At the RPBE level, Ti8C5 (R-3m) (-1.5% uniaxial strain along [0001]) shows a density of states within about 0.4 eV of the Fermi level of 0.498 states/eV per atom. According to r2SCAN0, Cl2 Sn1 (No. 164) has a theoretical band gap of 3.73 eV. Experiment gives Cl2 Sn1 (Pnma) a band gap of 3.9 eV.